Task: estimate the HSE result for a N_{O}-N_{O} pair in m-ZrO2 (charge +1, spin 1/2, on the O site with 3 Zr at a mean 2.09 Å and the O site with 3 Zr at a mean 2.09 Å, about C1 symmetry, nucleus: Zr with 6 O at 2.04 to 2.30 Å and 1 N at 2.22 Å, 3.07 Å from the atom with the most spin) (remark: the isotropic part is numerically unsure by about 3 MHz; the isotropic part lacks core polarization).
Answer: isotropic ⁹¹Zr hyperfine coupling a -56.1 MHz

Q: What does DD-PBE0 on HSE06 geometries give for an Y_{Hf}-Al_{Hf} pair in HfZrO4 [Pc] (polar orthorhombic phase, Hf and Zr in alternate (001) planes, charge -1, spin 1/2, about C1 symmetry, nucleus: Zr with 7 O at 2.06 to 2.33 Å, 3.62 Å from the atom with the most spin) (remark: this charge is never the stable one; the isotropic part is numerically unsure by about 3 MHz; the isotropic part lacks core polarization)?
A: The isotropic ⁹¹Zr hyperfine coupling a is 2.28 MHz.